* (110)-oriented silicon with hydrogen surface termination outside the reaction site, band of the bend of H bonded to Ge and Si (mixed with the bend of SiH bonded to three Si; the lower in wavenumber of 2 such; one mode per cell) at the reacting site after the step GeH3* → GeH* + H2(g) (at two bonded surface atoms (Si-GeH3 and Si-H)), 1.3 nm² surface cell: PBEsol (remark: the product may have lower forms) harmonic wavenumber 606 cm-1
* (101) surface of α-cristobalite SiO2 with 4.9 Q³ silanols/nm², band of the antisymmetric N-H stretch of NH2 bonded to Mo (one mode per cell) at the reacting site after the step O-MoCl4* + NH3 → O-MoCl3(NH2)* + HCl (earlier: MoCl5 binds at O-H and loses Cl as HCl), 1.6 nm² surface cell: r2SCAN+rVV10 (remark: such values missed their lab check in r2SCAN+rVV10; the product may have lower forms) harmonic wavenumber 3550 cm-1, Morse estimate of the anharmonic vibrational wave number 3390 cm-1, harmonic wavenumber ν̃ of the deuterated analogue (D instead of H) 2621 cm-1